Within r²SCAN+rVV10, a surface Ga atom (bonded to 3 O, and to F of the adsorbate; 1.2 Å below the adsorbate-free surface's top heavy atom) beside intact adsorbed WF6 on bare non-crystalline InGaZnO4 (surface coverage 0.86 nm⁻²) (remark: one small patch, and a learned potential made the glass; partly dissociated, with a bond stretched by over 18%; a bond of the surface opens) is found to have a distance from Ga to its nearest bonded O neighbour of 1.79 angstrom, a maximum Ga–O bond length of 1.87 angstrom and a Ga(surface)-F(adsorbate) bond distance of 1.84 angstrom.